Simulation summary

[DFT-r2SCAN] ZnIrF6 (space group R-3): shear modulus = 24 GPa, Young's modulus = 60 GPa
[r2SCAN+rVV10] LuAl3C3 (space group P6_3/mmc, #194): shear modulus = 154 GPa, Young's modulus = 357 GPa
[DFT-r2SCAN] Pb3SnO8 (space group Immm, #71): shear modulus = 58 GPa, Young's modulus = 154 GPa
[DFT-r2SCAN] Na8Si7O18 (space group R-3m): shear modulus = 72 GPa, Young's modulus = 182 GPa
[r2SCAN+U] Mn3Al2O8 (space group C2/m): shear modulus = 85 GPa, Young's modulus = 220 GPa
[r2SCAN+rVV10] InSe2 (space group C2/m, #12): shear modulus = 15 GPa, Young's modulus = 39 GPa
[DFT-r2SCAN] Ba3LaAu4 (space group P4/mmm): shear modulus = 16 GPa, Young's modulus = 44 GPa
[DFT-r2SCAN] Na2ZnSnO4 (space group Pc, #7): shear modulus = 23 GPa, Young's modulus = 63 GPa
[r2SCAN+rVV10] Gd5S7 (space group C2/m, #12): shear modulus = 40 GPa, Young's modulus = 102 GPa
[r2SCAN+rVV10] Mg2TeSe (space group R3m, #160): shear modulus = 15 GPa, Young's modulus = 40 GPa
[DFT-r2SCAN] Ti6GeC4As (space group P-6m2): shear modulus = 122 GPa, Young's modulus = 303 GPa
[DFT-r2SCAN] Mn3O5(OH) (space group Cm): shear modulus = 70 GPa, Young's modulus = 183 GPa
[DFT-r2SCAN] Sc3Te3Se (space group I4_132, #214): shear modulus = 35 GPa, Young's modulus = 84 GPa
[DFT-r2SCAN] Ca2ZrO4 (space group P4122): shear modulus = 45 GPa, Young's modulus = 120 GPa
[DFT-r2SCAN] K2V3O8 (space group P4bm, #100): shear modulus = 20 GPa, Young's modulus = 51 GPa
[DFT-r2SCAN] Bi2O2(BO3) (space group Cmc2_1, #36): shear modulus = 45 GPa, Young's modulus = 115 GPa
[DFT-r2SCAN] K2LiInAs2 (space group Cmce, #64): shear modulus = 18 GPa, Young's modulus = 44 GPa
[DFT-r2SCAN] CaAl9HfO15(BO3) (space group P63/m): shear modulus = 131 GPa, Young's modulus = 328 GPa
[r2SCAN+rVV10] Li4Ba3As4 (space group Immm): shear modulus = 29 GPa, Young's modulus = 70 GPa
[r2SCAN+rVV10] C8N2F4 (space group P212121): shear modulus = 5 GPa, Young's modulus = 14 GPa
[DFT-PBEsol] Ga2GeTe (space group I-42d, #122): shear modulus = 30 GPa, Young's modulus = 76 GPa
[r2SCAN+rVV10] As16Te3 (space group R-3m, #166): shear modulus = 25 GPa, Young's modulus = 62 GPa
[DFT-r2SCAN] gamma-P3N5 (space group Imm2): shear modulus = 129 GPa, Young's modulus = 299 GPa
[DFT-r2SCAN] Li2RuO3 (space group C2/m): shear modulus = 81 GPa, Young's modulus = 202 GPa
[r2SCAN+rVV10] tin(II) tetrachloroaluminate (space group C2/c, #15): shear modulus = 5 GPa, Young's modulus = 14 GPa
[r2SCAN+rVV10] Hf2ZrN4 (space group Pnma, #62): shear modulus = 129 GPa, Young's modulus = 323 GPa
[DFT-r2SCAN] CaNi4P2 (space group P42/mnm): shear modulus = 81 GPa, Young's modulus = 209 GPa
[r2SCAN+U] MgV4O10 (space group P-1, #2): shear modulus = 27 GPa, Young's modulus = 72 GPa
[r2SCAN+rVV10] RbC3O3 (space group C2/m): shear modulus = 12 GPa, Young's modulus = 32 GPa
[DFT-r2SCAN] Hf2(CN2)N2 (space group P-3m1, #164): shear modulus = 32 GPa, Young's modulus = 89 GPa
[DFT-r2SCAN] Rb3Ag2F6 (space group C2/c, #15): shear modulus = 14 GPa, Young's modulus = 37 GPa
[DFT-r2SCAN] SrSm2O4 (space group Fd-3m): shear modulus = 39 GPa, Young's modulus = 104 GPa